Calculated properties

LDA gives AgInP2Se5S (P1) a mean electron mass of 0.17 electron masses. HSE06 predicts that rhombohedral Cd2Zn3S2Se3 (R3m, No. 160) has a theoretical band gap of 1.75 eV. r²SCAN gives orthorhombic Ba2Rh4Ga2AsP (Amm2, No. 38) a density of states within about 0.4 eV of the Fermi level of 0.295 states/eV per atom, a highest zone-centre vibration of the computed cell of 359.6 cm⁻¹ and an energy of mixing from BaRh2GaAs and BaRh2GaP in the I4mm structure of 1.441 meV/atom. r²SCAN gives AlBAsSb (Pmm2) (+1.5% uniaxial strain along [001]) a volume of 20.9 Å³ per atom. r²SCAN+rVV10 predicts that rhombohedral OsAlCl6 (R-3m, No. 166) (remark: not the ground state) has a net moment of 0.00 μB per atom. PET-MAD-S 1.6 (machine-learned potential) predicts that trigonal NaCaLaBr6 (P3, No. 143) has a bulk modulus of 36 GPa. GGA-PBEsol gives tetragonal AlB3N4 (P-4m2, No. 115) a lowest optical phonon at the zone centre (negative if imaginary) of 278.2 cm⁻¹. r²SCAN predicts that orthorhombic Sr2CdBiSb (Cmc2_1, No. 36) has an energy of formation of -0.96 eV per atom. GGA-PBEsol predicts that tetragonal MoWS6 (P4/n, No. 85) (remark: doubtful: it relaxed to a cell whose proportions differ from the given one's by over 8%) has a hole mass (harmonic mean over directions) of 0.853 m_e, a shear modulus (Hill average) of 19.88 GPa, a Young's modulus (Hill average) of 48.86 GPa, an elastic constant C11 of 146.4 GPa and an elastic constant C12 of 32.79 GPa. r²SCAN+SOC predicts that trigonal In2AlAsSb2 (P3m1, No. 156) (+2% biaxial (0001) strain at constant perpendicular cell length) has an energy relative to the unstrained cell of 8.910 meV/atom and a mean in-plane stress, positive in tension of 2.209 GPa. HSE06 predicts that In2GeTe (I-42d) (+1.6% biaxial strain in the (001) plane, other dimensions held) has a theoretical band gap of 0.26 eV. r²SCAN predicts that rhombohedral Hf2V3Mn (R-3m, No. 166) has a density of states within about 0.2 eV of the Fermi level of 1.127 states/eV per atom. HSE06 gives cubic ScLiZnAl (F-43m, No. 216) a volume of 16.3 Å³ per atom. r²SCAN gives double perovskite NaLa2TaO6 ((010)-plane biaxial strain: -0.8%) an energy relative to the unstrained cell of 0.995 meV/atom and a mean in-plane stress, positive in tension of -1.446 GPa. r²SCAN predicts that monoclinic La2YFe3Si6 (C2/m, No. 12) (+2.25% shear deformation between [100] and [010]) has a lowest optical phonon at the zone centre (negative if imaginary) of 103.2 cm⁻¹. HSE06 predicts that hexagonal HfPd2Al (P6_3/mmc, No. 194) has a theoretical band gap of 0.00 eV. Experiment gives HfPd2Al (L2_1, Fm-3m) a band gap of 0 eV (a metal, no gap). GGA-PBEsol predicts that Sn3GeSe8 (C2) has a bulk modulus of 14 GPa. HISS predicts that Ca3La3Rh3PdPt2 (C2) has a density of states within about 0.4 eV of the Fermi level of 0.252 states/eV per atom and an energy of mixing from CaLaRhPt and CaLaRhPd in the Amm2 structure of -2.576 meV/atom. PET-OMat-S (machine-learned potential) gives NiPdZn2As2 (P-4m2) an elastic constant C44 of 30.33 GPa, a Poisson's ratio (Hill average) of 0.390, a longitudinal speed of sound in a polycrystal of 4.280 km/s, a transverse speed of sound in a polycrystal of 1.821 km/s and an elastic Debye temperature of 240.1 K. r²SCAN gives rhombohedral HfTiBS (R3m, No. 160) a density of 7.654 g/cm³, a mean distance to the nearest neighbour of 2.354 Å, a lattice constant a of 3.366 Å, a lattice constant c of 17.86 Å and a mean distance from the B site to its 6 nearest neighbours of 2.303 Å. r²SCAN predicts that tetragonal Au2Cu (I4/mmm, No. 139) has a resistivity at 300 K of 3.6 μΩ cm. HSE06 gives rhombohedral AuSbF6 (R-3, No. 148) a mean electron mass of 0.60 electron masses. r²SCAN+D3(BJ) gives orthorhombic titanium trisulfide (TiS3) (Cmcm, No. 63) ((010)-plane biaxial strain: -0.75%) a longest distance from S to its first shell of neighbours of 2.627 Å and a strain normal to the (010) plane of 0.300 %. vdW-DF3-opt1 predicts that LaAlCN2O2 (P3m1) has a hole mass (harmonic mean over directions) of 1.655 m_e.